First-principles data

| Compound | Symmetry | Case | Functional | Remark | Result |
|---|---|---|---|---|---|
| baddeleyite (zirconium(IV) oxide) | - | Mg substituting for Zr adjacent to C substituting for O (Mg_Zr–C_O), charge 0, spin 1, on the O site with 3 Zr at a mean 2.09 Å, about C1 symmetry, nucleus: O with 1 C at 1.32 Å, 1 Mg at 2.16 Å and 2 Zr at 2.21 to 2.75 Å, 1.32 Å from the atom with the most spin | DD-PBE0 on HSE06 geometries | - | Fermi contact hyperfine coupling a_iso of ¹⁷O -12.0 MHz; axial component of the ¹⁷O hyperfine tensor, (A∥ − A_iso)/2 12.4 MHz; ¹⁷O quadrupolar coupling constant CQ -5.48 MHz; Voronoi atomic spin population ρ 0.286 electrons |
| monoclinic HfO2 | P21/c | Ca on Hf's site next to N on O's site, charge +2, spin 1/2, on the O site with 3 Hf at a mean 2.08 Å, about C1 symmetry, nucleus: O with 3 Hf at 2.13 to 2.20 Å and 1 Ca at 2.32 Å, 2.68 Å from the atom with the most spin | r2SCAN on HSE06 geometries | in a test radical the isotropic part was over 25% off the all-electron value | Fermi contact hyperfine coupling a_iso of ¹⁷O -4.29 MHz; axial component of the ¹⁷O hyperfine tensor, (A∥ − A_iso)/2 -3.59 MHz |